Relaxed structures from a DFT study of these cases:
- a 2-atom Sb cluster on TiN(111), with a full layer of O in the places of the next N
- a single Sb adatom on TiN(111), with a full layer of O in the places of the next N
- a 3-atom Sb cluster on TiN(111), with a full layer of O in the places of the next N
- a 4-atom Sb cluster on TiN(111), with a full layer of O in the places of the next N
- a 5-atom Sb cluster on TiN(111), with a full layer of O in the places of the next N
- a 6-atom Sb cluster on TiN(111), with a full layer of O in the places of the next N

They can include metastable forms and reference structures, such as a clean host or a free molecule. Learned potentials proposed many of the starting structures, and made any amorphous part.

A slab (N36O24Sb5Ti48), relaxed in PBEsol with the first 48 atoms held:
113
Lattice="10.3475 0 0 -5.1737 8.9612 0 0 0 27.7" pbc="T T F"
O 1.725 0 2
O 6.898 0 2
O -0.862 1.494 2
O 4.311 1.494 2
O 1.725 2.987 2
O 6.898 2.987 2
O -0.862 4.481 2
O 4.311 4.481 2
O -3.449 5.974 2
O 1.725 5.974 2
O -0.862 7.468 2
O 4.311 7.468 2
Ti 3.449 0 2.95
Ti 8.623 0 2.95
Ti 0.862 1.494 2.95
Ti 6.036 1.494 2.95
Ti -1.725 2.987 2.95
Ti 3.449 2.987 2.95
Ti 0.862 4.481 2.95
Ti 6.036 4.481 2.95
Ti -1.725 5.974 2.95
Ti 3.449 5.974 2.95
Ti -4.312 7.468 2.95
Ti 0.862 7.468 2.95
N 0 0 4.17
N 5.174 0 4.17
N 2.587 1.494 4.17
N 7.761 1.494 4.17
N 0 2.987 4.17
N 5.174 2.987 4.17
N -2.587 4.481 4.17
N 2.587 4.481 4.17
N 0 5.974 4.17
N 5.174 5.974 4.17
N -2.587 7.468 4.17
N 2.587 7.468 4.17
Ti 1.725 0 5.389
Ti 6.898 0 5.389
Ti -0.862 1.494 5.389
Ti 4.311 1.494 5.389
Ti 1.725 2.987 5.389
Ti 6.898 2.987 5.389
Ti -0.862 4.481 5.389
Ti 4.311 4.481 5.389
Ti -3.449 5.974 5.389
Ti 1.725 5.974 5.389
Ti -0.862 7.468 5.389
Ti 4.311 7.468 5.389
N 3.454 0.002 6.599
N 8.624 0 6.598
N 0.868 1.494 6.596
N 6.039 1.494 6.598
N -1.725 2.99 6.597
N 3.451 2.985 6.6
N 0.86 4.481 6.597
N 6.033 4.479 6.597
N -1.727 5.975 6.597
N 3.446 5.971 6.598
N 0.86 7.469 6.597
N 6.034 7.467 6.596
Ti 0.004 0.005 7.802
Ti 5.182 0.008 7.818
Ti 2.587 1.489 7.811
Ti 7.766 1.493 7.801
Ti 0.001 2.977 7.808
Ti 5.179 2.98 7.817
Ti 2.584 4.474 7.806
Ti 7.755 4.482 7.815
Ti -0.002 5.977 7.809
Ti 5.169 5.975 7.804
Ti -2.592 7.478 7.805
Ti 2.587 7.469 7.805
N 1.725 0.001 9.029
N 4.307 1.494 9.034
N 9.479 1.493 9.015
N 1.73 2.995 9.021
N 6.895 2.986 9.036
N -0.86 4.491 9.023
N 4.316 4.484 9.032
N -3.443 5.963 9.025
N 1.728 5.981 9.036
N -0.86 7.465 9.033
N 4.308 7.459 9.02
N 1.714 8.957 9.026
Ti 0.852 1.531 10.169
Ti 6.003 1.5 10.229
Ti -1.709 3.018 10.201
Ti 3.464 3.015 10.23
Ti 0.853 4.479 10.235
Ti -4.28 7.421 10.186
Ti -1.703 8.931 10.221
Ti 3.421 8.941 10.165
Ti 6.03 4.481 10.273
Ti -1.729 5.976 10.271
Ti 3.438 5.968 10.27
Ti 0.86 7.466 10.28
O 5.18 0.004 11.214
O 0.002 2.973 11.188
O 5.176 2.986 11.22
O -2.583 4.479 11.218
O 2.582 4.475 11.223
O -0.002 5.974 11.209
O 5.169 5.983 11.204
O -2.597 7.479 11.213
O 2.598 7.48 11.214
O 2.554 1.505 11.336
O 7.805 1.495 11.332
O 5.165 8.942 11.299
Sb 5.168 8.787 13.375
Sb 2.337 1.472 13.502
Sb 7.992 1.465 13.504
Sb 1.345 4.001 14.109
Sb -1.343 3.951 14.231

A slab (N36O24Sb5Ti48), relaxed in RPBE with the first 48 atoms held:
113
Lattice="10.3475 0 0 -5.1737 8.9612 0 0 0 27.7" pbc="T T F"
O 1.725 0 2
O 6.898 0 2
O -0.862 1.494 2
O 4.311 1.494 2
O 1.725 2.987 2
O 6.898 2.987 2
O -0.862 4.481 2
O 4.311 4.481 2
O -3.449 5.974 2
O 1.725 5.974 2
O -0.862 7.468 2
O 4.311 7.468 2
Ti 3.449 0 2.95
Ti 8.623 0 2.95
Ti 0.862 1.494 2.95
Ti 6.036 1.494 2.95
Ti -1.725 2.987 2.95
Ti 3.449 2.987 2.95
Ti 0.862 4.481 2.95
Ti 6.036 4.481 2.95
Ti -1.725 5.974 2.95
Ti 3.449 5.974 2.95
Ti -4.312 7.468 2.95
Ti 0.862 7.468 2.95
N 0 0 4.17
N 5.174 0 4.17
N 2.587 1.494 4.17
N 7.761 1.494 4.17
N 0 2.987 4.17
N 5.174 2.987 4.17
N -2.587 4.481 4.17
N 2.587 4.481 4.17
N 0 5.974 4.17
N 5.174 5.974 4.17
N -2.587 7.468 4.17
N 2.587 7.468 4.17
Ti 1.725 0 5.389
Ti 6.898 0 5.389
Ti -0.862 1.494 5.389
Ti 4.311 1.494 5.389
Ti 1.725 2.987 5.389
Ti 6.898 2.987 5.389
Ti -0.862 4.481 5.389
Ti 4.311 4.481 5.389
Ti -3.449 5.974 5.389
Ti 1.725 5.974 5.389
Ti -0.862 7.468 5.389
Ti 4.311 7.468 5.389
N 3.452 0 6.642
N 8.622 0.002 6.639
N 0.865 1.493 6.64
N 6.037 1.494 6.639
N 3.452 2.987 6.642
N 8.622 2.986 6.639
N 0.861 4.479 6.641
N 6.034 4.483 6.64
N -1.726 5.972 6.641
N 3.448 5.977 6.641
N -4.313 7.47 6.642
N 0.861 7.466 6.641
Ti 5.182 0.003 7.88
Ti 10.342 0.005 7.879
Ti 2.589 1.492 7.872
Ti 7.759 1.492 7.875
Ti -0.003 2.983 7.875
Ti 5.182 2.985 7.88
Ti 2.587 4.481 7.867
Ti 7.758 4.474 7.875
Ti -0.001 5.971 7.874
Ti 5.172 5.976 7.874
Ti -2.587 7.468 7.867
Ti 2.586 7.476 7.878
N -0.858 1.492 9.128
N 4.305 1.493 9.13
N 1.724 2.988 9.133
N 6.895 2.989 9.129
N -0.857 4.489 9.127
N 4.31 4.48 9.133
N -3.448 5.976 9.134
N 1.725 5.972 9.133
N -0.865 7.467 9.133
N 4.315 7.462 9.13
N -3.45 8.959 9.134
N 1.723 8.959 9.132
Ti 6.021 1.492 10.345
Ti -1.718 3.001 10.321
Ti 3.453 8.947 10.339
Ti 3.456 0 10.392
Ti 0.86 1.493 10.393
Ti 3.456 2.987 10.387
Ti 0.86 4.475 10.402
Ti 6.038 4.478 10.389
Ti -1.729 5.969 10.398
Ti 3.446 5.979 10.388
Ti 0.865 7.473 10.383
Ti 6.031 7.474 10.396
O 0 0.005 11.371
O 2.588 1.492 11.363
O 0.002 2.984 11.361
O 5.174 2.991 11.373
O 2.586 4.481 11.361
O 7.757 4.478 11.364
O -0.001 5.971 11.363
O 5.172 5.975 11.362
O -2.586 7.467 11.365
O 2.584 7.465 11.374
O -0.002 8.958 11.365
O 7.767 1.501 11.485
Sb 8.047 1.731 13.767
Sb 5.423 2.17 14.813
Sb 2.686 8.028 14.776
Sb -0.089 8.35 15.453
Sb 7.045 0.912 16.919

A slab (N36O24Sb5Ti48), relaxed in PBEsol with the first 48 atoms held:
113
Lattice="10.3475 0 0 -5.1737 8.9612 0 0 0 27.7" pbc="T T F"
O 1.725 0 2
O 6.898 0 2
O -0.862 1.494 2
O 4.311 1.494 2
O 1.725 2.987 2
O 6.898 2.987 2
O -0.862 4.481 2
O 4.311 4.481 2
O -3.449 5.974 2
O 1.725 5.974 2
O -0.862 7.468 2
O 4.311 7.468 2
Ti 3.449 0 2.95
Ti 8.623 0 2.95
Ti 0.862 1.494 2.95
Ti 6.036 1.494 2.95
Ti -1.725 2.987 2.95
Ti 3.449 2.987 2.95
Ti 0.862 4.481 2.95
Ti 6.036 4.481 2.95
Ti -1.725 5.974 2.95
Ti 3.449 5.974 2.95
Ti -4.312 7.468 2.95
Ti 0.862 7.468 2.95
N 0 0 4.17
N 5.174 0 4.17
N 2.587 1.494 4.17
N 7.761 1.494 4.17
N 0 2.987 4.17
N 5.174 2.987 4.17
N -2.587 4.481 4.17
N 2.587 4.481 4.17
N 0 5.974 4.17
N 5.174 5.974 4.17
N -2.587 7.468 4.17
N 2.587 7.468 4.17
Ti 1.725 0 5.389
Ti 6.898 0 5.389
Ti -0.862 1.494 5.389
Ti 4.311 1.494 5.389
Ti 1.725 2.987 5.389
Ti 6.898 2.987 5.389
Ti -0.862 4.481 5.389
Ti 4.311 4.481 5.389
Ti -3.449 5.974 5.389
Ti 1.725 5.974 5.389
Ti -0.862 7.468 5.389
Ti 4.311 7.468 5.389
N 3.451 -0.001 6.595
N 8.623 0.001 6.592
N 0.865 1.493 6.595
N 6.036 1.495 6.592
N -1.725 2.986 6.593
N 3.451 2.988 6.596
N 0.862 4.479 6.595
N 6.034 4.483 6.595
N -1.726 5.973 6.595
N 3.448 5.976 6.595
N -4.312 7.469 6.596
N 0.861 7.466 6.594
Ti 5.181 0.002 7.799
Ti 10.344 0.003 7.799
Ti 2.59 1.493 7.796
Ti 7.76 1.492 7.798
Ti -0.002 2.985 7.797
Ti 5.179 2.986 7.802
Ti 2.587 4.482 7.793
Ti 7.758 4.476 7.798
Ti -0.001 5.971 7.798
Ti 5.172 5.976 7.8
Ti -2.587 7.467 7.793
Ti 2.586 7.474 7.799
N -0.856 1.494 9.021
N 4.304 1.494 9.021
N 1.723 2.989 9.028
N 6.896 2.99 9.023
N -0.857 4.49 9.022
N 4.312 4.479 9.027
N -3.448 5.975 9.029
N 1.725 5.971 9.025
N -0.866 7.467 9.023
N 4.317 7.462 9.022
N -3.452 8.96 9.028
N 1.724 8.96 9.021
Ti 3.453 0.001 10.248
Ti 6.018 1.49 10.203
Ti -1.714 3.007 10.197
Ti 3.45 5.972 10.245
Ti 0.861 7.472 10.233
Ti 3.458 8.945 10.199
Ti 0.86 1.493 10.26
Ti 3.451 2.989 10.25
Ti 0.86 4.479 10.266
Ti 6.038 4.479 10.256
Ti -1.727 5.97 10.26
Ti -4.314 7.471 10.261
O 10.343 0.005 11.203
O 2.59 1.493 11.195
O 0 2.983 11.196
O 5.174 2.985 11.211
O 2.585 4.482 11.194
O 7.758 4.476 11.199
O 0 5.976 11.197
O 5.172 5.976 11.195
O -2.583 7.469 11.197
O 2.584 7.468 11.215
O -0.001 8.957 11.195
O 7.769 1.498 11.279
Sb 7.925 1.572 13.541
Sb 2.425 7.811 14.087
Sb 5.236 1.966 14.222
Sb -0.354 8.143 14.451
Sb 6.573 0.451 16.317

A slab (N36O24Sb6Ti48), relaxed in r2SCAN+rVV10 with the first 48 atoms held:
114
Lattice="10.3475 0 0 -5.1737 8.9612 0 0 0 27.7" pbc="T T F"
O 1.725 0 2
O 6.898 0 2
O -0.862 1.494 2
O 4.311 1.494 2
O 1.725 2.987 2
O 6.898 2.987 2
O -0.862 4.481 2
O 4.311 4.481 2
O -3.449 5.974 2
O 1.725 5.974 2
O -0.862 7.468 2
O 4.311 7.468 2
Ti 3.449 0 2.95
Ti 8.623 0 2.95
Ti 0.862 1.494 2.95
Ti 6.036 1.494 2.95
Ti -1.725 2.987 2.95
Ti 3.449 2.987 2.95
Ti 0.862 4.481 2.95
Ti 6.036 4.481 2.95
Ti -1.725 5.974 2.95
Ti 3.449 5.974 2.95
Ti -4.312 7.468 2.95
Ti 0.862 7.468 2.95
N 0 0 4.17
N 5.174 0 4.17
N 2.587 1.494 4.17
N 7.761 1.494 4.17
N 0 2.987 4.17
N 5.174 2.987 4.17
N -2.587 4.481 4.17
N 2.587 4.481 4.17
N 0 5.974 4.17
N 5.174 5.974 4.17
N -2.587 7.468 4.17
N 2.587 7.468 4.17
Ti 1.725 0 5.389
Ti 6.898 0 5.389
Ti -0.862 1.494 5.389
Ti 4.311 1.494 5.389
Ti 1.725 2.987 5.389
Ti 6.898 2.987 5.389
Ti -0.862 4.481 5.389
Ti 4.311 4.481 5.389
Ti -3.449 5.974 5.389
Ti 1.725 5.974 5.389
Ti -0.862 7.468 5.389
Ti 4.311 7.468 5.389
N 3.451 0 6.61
N 0.866 1.494 6.61
N 6.038 1.493 6.608
N -1.723 2.991 6.609
N 3.444 2.986 6.612
N 0.86 4.485 6.611
N 6.033 4.48 6.61
N -1.728 5.977 6.613
N 3.447 5.97 6.611
N -4.309 7.463 6.612
N 0.863 7.47 6.61
N 3.457 8.96 6.606
Ti 0.012 0 7.821
Ti 5.172 0.003 7.835
Ti 2.589 1.485 7.834
Ti 7.769 1.488 7.814
Ti 0.01 2.985 7.824
Ti 5.166 2.98 7.822
Ti 2.58 4.471 7.835
Ti 7.754 4.48 7.824
Ti -0.002 5.982 7.824
Ti 5.171 5.975 7.83
Ti -2.585 7.483 7.845
Ti 2.594 7.474 7.822
N -0.866 1.501 9.049
N 1.718 8.959 9.044
N 4.305 1.495 9.062
N 1.726 2.995 9.065
N 6.904 3.003 9.054
N -0.857 4.477 9.066
N 4.317 4.486 9.067
N 1.73 5.966 9.064
N 6.9 5.969 9.066
N -0.861 7.459 9.06
N 4.312 7.463 9.062
N -3.454 8.959 9.061
Ti 0.857 1.507 10.215
Ti 6.056 1.527 10.216
Ti -1.732 8.937 10.239
Ti 3.413 8.952 10.232
Ti -1.725 2.989 10.318
Ti 3.471 3.009 10.26
Ti 0.857 4.479 10.328
Ti 6.029 4.483 10.331
Ti -1.727 5.988 10.298
Ti 3.438 5.978 10.322
Ti 0.871 7.447 10.255
Ti -4.301 7.453 10.264
O 7.772 1.497 11.22
O 5.177 2.979 11.246
O 7.76 4.478 11.242
O -0.001 5.971 11.242
O 5.167 5.973 11.25
O 2.591 7.475 11.243
O 5.197 0.019 11.334
O 10.332 0.021 11.338
O -0.003 2.98 11.252
O 2.58 4.474 11.252
O -2.585 7.471 11.259
O 2.587 1.462 11.41
Sb 5.565 0.44 13.447
Sb 9.939 0.427 13.448
Sb 2.577 1.444 13.563
Sb -2.591 7.713 14.416
Sb 0.056 6.91 14.479
Sb 5.116 6.895 14.464

A slab (N36O24Sb6Ti48), relaxed in r2SCAN+rVV10 with the first 48 atoms held:
114
Lattice="10.3475 0 0 -5.1737 8.9612 0 0 0 27.7" pbc="T T F"
O 1.725 0 2
O 6.898 0 2
O -0.862 1.494 2
O 4.311 1.494 2
O 1.725 2.987 2
O 6.898 2.987 2
O -0.862 4.481 2
O 4.311 4.481 2
O -3.449 5.974 2
O 1.725 5.974 2
O -0.862 7.468 2
O 4.311 7.468 2
Ti 3.449 0 2.95
Ti 8.623 0 2.95
Ti 0.862 1.494 2.95
Ti 6.036 1.494 2.95
Ti -1.725 2.987 2.95
Ti 3.449 2.987 2.95
Ti 0.862 4.481 2.95
Ti 6.036 4.481 2.95
Ti -1.725 5.974 2.95
Ti 3.449 5.974 2.95
Ti -4.312 7.468 2.95
Ti 0.862 7.468 2.95
N 0 0 4.17
N 5.174 0 4.17
N 2.587 1.494 4.17
N 7.761 1.494 4.17
N 0 2.987 4.17
N 5.174 2.987 4.17
N -2.587 4.481 4.17
N 2.587 4.481 4.17
N 0 5.974 4.17
N 5.174 5.974 4.17
N -2.587 7.468 4.17
N 2.587 7.468 4.17
Ti 1.725 0 5.389
Ti 6.898 0 5.389
Ti -0.862 1.494 5.389
Ti 4.311 1.494 5.389
Ti 1.725 2.987 5.389
Ti 6.898 2.987 5.389
Ti -0.862 4.481 5.389
Ti 4.311 4.481 5.389
Ti -3.449 5.974 5.389
Ti 1.725 5.974 5.389
Ti -0.862 7.468 5.389
Ti 4.311 7.468 5.389
N 3.449 0 6.608
N 0.86 1.49 6.61
N 6.036 1.494 6.609
N -1.724 2.985 6.611
N 3.446 2.993 6.607
N 0.861 4.484 6.611
N 6.04 4.481 6.609
N -1.722 5.972 6.612
N 3.447 5.977 6.612
N -4.31 7.466 6.61
N 0.861 7.47 6.611
N 3.45 8.957 6.611
Ti 5.17 0.004 7.824
Ti 2.591 1.499 7.823
Ti 7.758 1.487 7.822
Ti 0.005 2.99 7.821
Ti 5.168 2.987 7.821
Ti -2.583 4.477 7.829
Ti 2.582 4.487 7.826
Ti 0.006 5.981 7.842
Ti 5.168 5.969 7.821
Ti -2.582 7.467 7.825
Ti 2.577 7.466 7.842
Ti 5.173 8.955 7.828
N 4.317 1.486 9.041
N 9.478 1.496 9.067
N 1.72 2.989 9.055
N 6.906 2.994 9.054
N -0.869 4.481 9.066
N 4.314 4.484 9.057
N -3.449 5.979 9.066
N 1.728 5.967 9.067
N -0.861 7.462 9.067
N 4.313 7.475 9.065
N -3.46 8.958 9.05
N 1.73 8.958 9.067
Ti 3.414 0.002 10.226
Ti 6.056 1.522 10.228
Ti 3.466 2.949 10.221
Ti 0.87 1.494 10.278
Ti -1.719 2.984 10.317
Ti 0.828 4.485 10.257
Ti 6.036 4.49 10.292
Ti -1.718 5.978 10.316
Ti 3.463 6.009 10.253
Ti 0.88 7.436 10.264
Ti 6.033 7.46 10.307
Ti 3.446 8.96 10.327
O 0.006 0.003 11.249
O 2.59 1.501 11.222
O 5.178 2.993 11.235
O 7.757 4.476 11.245
O 7.754 1.492 11.255
O 0.006 2.978 11.258
O -0.001 5.978 11.266
O 5.173 5.963 11.255
O -2.587 7.474 11.258
O 2.583 7.471 11.261
O 5.146 0.032 11.379
O 2.601 4.449 11.383
Sb 5.032 0.199 13.499
Sb 2.704 4.303 13.498
Sb 5.107 2.953 14.082
Sb 0.976 2.222 14.225
Sb -2.824 8.742 14.185
Sb 3.203 1.844 16.061

A slab (N36O24Sb6Ti48), relaxed in r2SCAN+rVV10 with the first 48 atoms held:
114
Lattice="10.3475 0 0 -5.1737 8.9612 0 0 0 27.7" pbc="T T F"
O 1.725 0 2
O 6.898 0 2
O -0.862 1.494 2
O 4.311 1.494 2
O 1.725 2.987 2
O 6.898 2.987 2
O -0.862 4.481 2
O 4.311 4.481 2
O -3.449 5.974 2
O 1.725 5.974 2
O -0.862 7.468 2
O 4.311 7.468 2
Ti 3.449 0 2.95
Ti 8.623 0 2.95
Ti 0.862 1.494 2.95
Ti 6.036 1.494 2.95
Ti -1.725 2.987 2.95
Ti 3.449 2.987 2.95
Ti 0.862 4.481 2.95
Ti 6.036 4.481 2.95
Ti -1.725 5.974 2.95
Ti 3.449 5.974 2.95
Ti -4.312 7.468 2.95
Ti 0.862 7.468 2.95
N 0 0 4.17
N 5.174 0 4.17
N 2.587 1.494 4.17
N 7.761 1.494 4.17
N 0 2.987 4.17
N 5.174 2.987 4.17
N -2.587 4.481 4.17
N 2.587 4.481 4.17
N 0 5.974 4.17
N 5.174 5.974 4.17
N -2.587 7.468 4.17
N 2.587 7.468 4.17
Ti 1.725 0 5.389
Ti 6.898 0 5.389
Ti -0.862 1.494 5.389
Ti 4.311 1.494 5.389
Ti 1.725 2.987 5.389
Ti 6.898 2.987 5.389
Ti -0.862 4.481 5.389
Ti 4.311 4.481 5.389
Ti -3.449 5.974 5.389
Ti 1.725 5.974 5.389
Ti -0.862 7.468 5.389
Ti 4.311 7.468 5.389
N 8.62 0.006 6.612
N 0.863 1.495 6.61
N 6.034 1.494 6.611
N -1.723 2.989 6.611
N 3.455 2.987 6.61
N 0.868 4.48 6.607
N 6.036 4.481 6.609
N -1.727 5.969 6.609
N 3.452 5.978 6.613
N 0.861 7.469 6.61
N 6.031 7.468 6.612
N -1.727 8.957 6.606
Ti 5.164 0.001 7.829
Ti 10.343 0.003 7.82
Ti 2.593 1.491 7.815
Ti 7.752 1.509 7.839
Ti 0.005 2.995 7.829
Ti 5.188 2.996 7.834
Ti 2.592 4.479 7.823
Ti 7.746 4.473 7.833
Ti -0.002 5.968 7.815
Ti 5.179 5.965 7.84
Ti -2.588 7.463 7.823
Ti 2.588 7.474 7.82
N 1.724 0 9.065
N -0.857 1.485 9.059
N 4.31 1.486 9.053
N 1.708 2.986 9.052
N 6.896 2.993 9.069
N -0.854 4.479 9.053
N 4.311 4.49 9.059
N 1.725 5.975 9.065
N 6.891 5.979 9.059
N -0.852 7.482 9.052
N 4.312 7.467 9.07
N 1.73 8.953 9.059
Ti 6.056 1.473 10.238
Ti 3.412 2.987 10.197
Ti 8.632 2.96 10.237
Ti 6.03 4.494 10.247
Ti -1.704 6.008 10.199
Ti 8.625 0.001 10.314
Ti 0.864 1.5 10.309
Ti 0.872 4.487 10.317
Ti 3.458 5.973 10.307
Ti 0.859 7.472 10.308
Ti 6.036 7.462 10.306
Ti -1.732 8.958 10.316
O -0.003 0.005 11.247
O 2.593 1.489 11.24
O 7.763 1.49 11.24
O 2.591 4.478 11.246
O 0.002 5.967 11.24
O -2.585 7.462 11.246
O 2.586 7.473 11.247
O 5.164 0.004 11.258
O 0.002 2.999 11.258
O 5.175 5.973 11.27
O 5.127 2.962 11.379
O -2.542 4.508 11.378
Sb 4.561 2.734 13.403
Sb -2.06 4.878 13.403
Sb 6.481 0.903 14.336
Sb 8.906 2.296 14.332
Sb 5.691 5.08 14.434
Sb 6.855 3.064 16.231

A slab (N36O24Sb6Ti48), relaxed in RPBE with the first 48 atoms held:
114
Lattice="10.3475 0 0 -5.1737 8.9612 0 0 0 27.7" pbc="T T F"
O 1.725 0 2
O 6.898 0 2
O -0.862 1.494 2
O 4.311 1.494 2
O 1.725 2.987 2
O 6.898 2.987 2
O -0.862 4.481 2
O 4.311 4.481 2
O -3.449 5.974 2
O 1.725 5.974 2
O -0.862 7.468 2
O 4.311 7.468 2
Ti 3.449 0 2.95
Ti 8.623 0 2.95
Ti 0.862 1.494 2.95
Ti 6.036 1.494 2.95
Ti -1.725 2.987 2.95
Ti 3.449 2.987 2.95
Ti 0.862 4.481 2.95
Ti 6.036 4.481 2.95
Ti -1.725 5.974 2.95
Ti 3.449 5.974 2.95
Ti -4.312 7.468 2.95
Ti 0.862 7.468 2.95
N 0 0 4.17
N 5.174 0 4.17
N 2.587 1.494 4.17
N 7.761 1.494 4.17
N 0 2.987 4.17
N 5.174 2.987 4.17
N -2.587 4.481 4.17
N 2.587 4.481 4.17
N 0 5.974 4.17
N 5.174 5.974 4.17
N -2.587 7.468 4.17
N 2.587 7.468 4.17
Ti 1.725 0 5.389
Ti 6.898 0 5.389
Ti -0.862 1.494 5.389
Ti 4.311 1.494 5.389
Ti 1.725 2.987 5.389
Ti 6.898 2.987 5.389
Ti -0.862 4.481 5.389
Ti 4.311 4.481 5.389
Ti -3.449 5.974 5.389
Ti 1.725 5.974 5.389
Ti -0.862 7.468 5.389
Ti 4.311 7.468 5.389
N 3.452 0.001 6.643
N 0.867 1.492 6.643
N 6.038 1.492 6.64
N -1.723 2.989 6.642
N 3.445 2.985 6.643
N 0.86 4.484 6.642
N 6.032 4.479 6.642
N -1.728 5.977 6.645
N 3.446 5.971 6.643
N -4.31 7.465 6.645
N 0.863 7.471 6.643
N 3.457 8.96 6.639
Ti 0.011 0.001 7.877
Ti 5.171 0.003 7.888
Ti 2.59 1.485 7.888
Ti 7.767 1.487 7.871
Ti 0.009 2.982 7.879
Ti 5.166 2.977 7.877
Ti 2.581 4.472 7.885
Ti 7.756 4.479 7.875
Ti -0.001 5.981 7.875
Ti 5.171 5.977 7.883
Ti -2.585 7.483 7.899
Ti 2.593 7.474 7.879
N -0.862 1.499 9.125
N 4.306 1.491 9.138
N 1.724 2.992 9.136
N 6.903 2.999 9.125
N -0.859 4.48 9.136
N 4.315 4.485 9.136
N 1.727 5.969 9.136
N 6.899 5.97 9.139
N -0.863 7.462 9.137
N 4.314 7.463 9.137
N -3.452 8.959 9.139
N 1.719 8.958 9.121
Ti 0.859 1.503 10.321
Ti 6.052 1.518 10.314
Ti 3.469 3.006 10.349
Ti 3.422 8.954 10.331
Ti 8.622 2.986 10.402
Ti 0.856 4.479 10.411
Ti 6.029 4.481 10.416
Ti -1.729 5.988 10.395
Ti 3.438 5.977 10.41
Ti -4.302 7.453 10.366
Ti 0.868 7.452 10.357
Ti -1.732 8.944 10.351
O 7.771 1.496 11.348
O -0.004 2.985 11.372
O 5.176 2.983 11.366
O 2.581 4.476 11.372
O 7.761 4.475 11.362
O -0.001 5.969 11.364
O 5.168 5.969 11.369
O -2.586 7.467 11.375
O 2.59 7.473 11.366
O 5.19 0.01 11.484
O 10.338 0.014 11.487
O 2.587 1.479 11.541
Sb 5.547 0.516 13.691
Sb 9.972 0.478 13.691
Sb 2.578 1.615 13.791
Sb 0.09 7.146 15.14
Sb 5.141 7.077 15.079
Sb -2.572 8.036 15.123

A slab (N36O24Sb6Ti48), relaxed in PBEsol with the first 48 atoms held:
114
Lattice="10.3475 0 0 -5.1737 8.9612 0 0 0 27.7" pbc="T T F"
O 1.725 0 2
O 6.898 0 2
O -0.862 1.494 2
O 4.311 1.494 2
O 1.725 2.987 2
O 6.898 2.987 2
O -0.862 4.481 2
O 4.311 4.481 2
O -3.449 5.974 2
O 1.725 5.974 2
O -0.862 7.468 2
O 4.311 7.468 2
Ti 3.449 0 2.95
Ti 8.623 0 2.95
Ti 0.862 1.494 2.95
Ti 6.036 1.494 2.95
Ti -1.725 2.987 2.95
Ti 3.449 2.987 2.95
Ti 0.862 4.481 2.95
Ti 6.036 4.481 2.95
Ti -1.725 5.974 2.95
Ti 3.449 5.974 2.95
Ti -4.312 7.468 2.95
Ti 0.862 7.468 2.95
N 0 0 4.17
N 5.174 0 4.17
N 2.587 1.494 4.17
N 7.761 1.494 4.17
N 0 2.987 4.17
N 5.174 2.987 4.17
N -2.587 4.481 4.17
N 2.587 4.481 4.17
N 0 5.974 4.17
N 5.174 5.974 4.17
N -2.587 7.468 4.17
N 2.587 7.468 4.17
Ti 1.725 0 5.389
Ti 6.898 0 5.389
Ti -0.862 1.494 5.389
Ti 4.311 1.494 5.389
Ti 1.725 2.987 5.389
Ti 6.898 2.987 5.389
Ti -0.862 4.481 5.389
Ti 4.311 4.481 5.389
Ti -3.449 5.974 5.389
Ti 1.725 5.974 5.389
Ti -0.862 7.468 5.389
Ti 4.311 7.468 5.389
N 3.451 0.001 6.597
N 0.867 1.494 6.597
N 6.037 1.492 6.594
N -1.723 2.991 6.596
N 3.444 2.986 6.598
N 0.861 4.484 6.597
N 6.033 4.48 6.597
N -1.728 5.977 6.599
N 3.447 5.97 6.597
N -4.309 7.464 6.598
N 0.862 7.471 6.597
N 3.457 8.96 6.593
Ti 0.012 0 7.8
Ti 5.172 0.002 7.814
Ti 2.589 1.485 7.813
Ti 7.768 1.488 7.792
Ti 0.01 2.984 7.801
Ti 5.166 2.98 7.8
Ti 2.58 4.472 7.812
Ti 7.755 4.48 7.801
Ti -0.002 5.981 7.802
Ti 5.171 5.976 7.807
Ti -2.585 7.482 7.822
Ti 2.594 7.473 7.8
N -0.866 1.501 9.015
N 4.306 1.494 9.029
N 1.726 2.995 9.031
N 6.904 3.002 9.019
N -0.858 4.476 9.031
N 4.316 4.487 9.031
N 1.729 5.966 9.029
N 6.9 5.969 9.031
N -0.861 7.46 9.027
N 4.312 7.464 9.028
N -3.454 8.959 9.027
N 1.718 8.959 9.011
Ti 0.856 1.509 10.171
Ti 6.056 1.527 10.174
Ti 3.473 3.01 10.214
Ti 0.871 7.445 10.211
Ti -4.3 7.451 10.222
Ti -1.733 8.935 10.196
Ti 3.411 8.953 10.19
Ti 8.622 2.987 10.272
Ti 0.856 4.478 10.281
Ti 6.028 4.484 10.284
Ti -1.726 5.988 10.254
Ti 3.439 5.979 10.276
O 7.771 1.496 11.188
O -0.004 2.98 11.211
O 5.177 2.981 11.205
O 2.581 4.475 11.208
O 7.759 4.477 11.198
O -0.001 5.971 11.208
O 5.168 5.972 11.215
O -2.585 7.469 11.223
O 2.59 7.474 11.203
O 5.196 0.016 11.29
O 10.334 0.02 11.294
O 2.587 1.466 11.36
Sb 9.948 0.437 13.401
Sb 5.554 0.455 13.4
Sb 2.575 1.455 13.514
Sb 0.057 6.931 14.447
Sb 5.118 6.906 14.423
Sb -2.59 7.726 14.353
